Calculated properties

We ran HSE06 with independent particles, at long wavelengths on LaAgTi2O6 (R32) (wavelength: 193) and found that its long-wavelength refractive index (HSE06-IPA) is 2.30 and its long-wavelength birefringence in the independent-particle approximation with HSE06 bands is 0.022.
We ran HSE06 with independent particles, at long wavelengths on CuScO2 (P2/c) (wavelength: 193) and found that its long-wavelength refractive index (HSE06-IPA) is 2.09 and its long-wavelength birefringence in the independent-particle approximation with HSE06 bands is 0.128.
We ran HSE06 with independent particles, at long wavelengths on AgCu2TaSe4 (P-42m) (wavelength: 193) and found that its long-wavelength refractive index (HSE06-IPA) is 2.52 and its long-wavelength birefringence in the independent-particle approximation with HSE06 bands is 0.073.
When Ca2CuZn2P3 (P63/mmc) (wavelength: 248) is calculated with HSE06 with independent particles, at long wavelengths, the long-wavelength refractive index (HSE06-IPA) is 2.99 and the long-wavelength birefringence in the independent-particle approximation with HSE06 bands is 0.024.
We ran HSE06 with independent particles, at long wavelengths on InZrF5 (Cmce) (wavelength: 193) and found that its long-wavelength refractive index (HSE06-IPA) is 1.75 and its long-wavelength birefringence in the independent-particle approximation with HSE06 bands is 0.035.
We ran HSE06 with independent particles, at long wavelengths on CoCrWO6 (P312) (wavelength: 193) and found that its long-wavelength refractive index (HSE06-IPA) is 2.57 and its long-wavelength birefringence in the independent-particle approximation with HSE06 bands is 0.058.
When Be2Ge5N8 (P21/m) (wavelength: 589) is calculated with HSE06 with independent particles, at long wavelengths, the long-wavelength refractive index (HSE06-IPA) is 2.12 and the long-wavelength birefringence in the independent-particle approximation with HSE06 bands is 0.050.
When SiSe (P63mc) (wavelength: 248) is calculated with HSE06 with independent particles, at long wavelengths, the long-wavelength refractive index (HSE06-IPA) is 2.42 and the long-wavelength birefringence in the independent-particle approximation with HSE06 bands is 0.540.
When post-perovskite Fe2O3 (wavelength: 193) is calculated with HSE06 with independent particles, at long wavelengths, the long-wavelength refractive index (HSE06-IPA) is 2.42 and the long-wavelength birefringence in the independent-particle approximation with HSE06 bands is 0.217. In experiments on Fe2O3 (haematite, R-3c), the refractive index is 3 (at 589 nm, mean value). In experiments on Fe2O3 (hematite, R-3c), the size of the birefringence is 0.28 (at 589 nm, approximate).
We ran HSE06 with independent particles, at long wavelengths on Li2FeRhO4 (P2/m) (wavelength: 193) and found that its long-wavelength refractive index (HSE06-IPA) is 2.19 and its long-wavelength birefringence in the independent-particle approximation with HSE06 bands is 0.221.
We ran HSE06 with independent particles, at long wavelengths on Rb4Pd2PoSe2S (Pmm2) (wavelength: 589) and found that its long-wavelength refractive index (HSE06-IPA) is 2.51 and its long-wavelength birefringence in the independent-particle approximation with HSE06 bands is 0.864.
When Ga4GeSiTe2 (I-42m) (wavelength: 248) is calculated with HSE06 with independent particles, at long wavelengths, the long-wavelength refractive index (HSE06-IPA) is 3.32 and the long-wavelength birefringence in the independent-particle approximation with HSE06 bands is 0.014.
When ScNbO4 (Pnc2) (wavelength: 193) is calculated with HSE06 with independent particles, at long wavelengths, the long-wavelength refractive index (HSE06-IPA) is 2.10 and the long-wavelength birefringence in the independent-particle approximation with HSE06 bands is 0.123.
When TlMnBr3 (Cmcm) (wavelength: 193) is calculated with HSE06 with independent particles, at long wavelengths, the long-wavelength refractive index (HSE06-IPA) is 2.10 and the long-wavelength birefringence in the independent-particle approximation with HSE06 bands is 0.026.
We ran HSE06 with independent particles, at long wavelengths on ZnS (Pa-3) (wavelength: 193) and found that its long-wavelength refractive index (HSE06-IPA) is 2.43 and its long-wavelength birefringence in the independent-particle approximation with HSE06 bands is 0.000. Experimentally, ZnS (sphalerite, F-43m) has a refractive index of 2.35 (at 589 nm). Experimentally, ZnS (wurtzite, P63mc) has a size of the birefringence of 0.004 (single crystal, at 1400 nm).
When LiPdF5 (C2/c) (wavelength: 193) is calculated with HSE06 with independent particles, at long wavelengths, the long-wavelength refractive index (HSE06-IPA) is 1.78 and the long-wavelength birefringence in the independent-particle approximation with HSE06 bands is 0.087.